Computed values

- CuAu-I ordered In₀.₅Ga₀.₅As (No. 115): r2SCAN computed band gap 0.3 eV; vs expt.: In0.5Ga0.5As (alloy, F-43m): band gap = 0.72 eV (polycrystal, 300 K, direct, n = 5e16 to 2.5e18 cm-3, photoconductivity)
- ordered Si₀.₅Ge₀.₅ (No. 6), under uniaxial strain of -2% in the [001] direction: PBE computed band gap 0.2 eV; vs expt.: Si0.5Ge0.5 (alloy, amorphous): optical gap = 1.43 eV (film, hydrogenated a-Si,Ge:H, about 50 at.% Ge, magnetron sputtered, Tauc plot)